Calculated properties

At the r2SCAN+rVV10 level, monoclinic Ba2BiSbO6 (remark: doubtful: it includes the strain energy of another functional's geometry) shows a ΔE_mix vs. P-1 BaBiO3 and P-1 BaSbO3 of -141.9 meV per atom.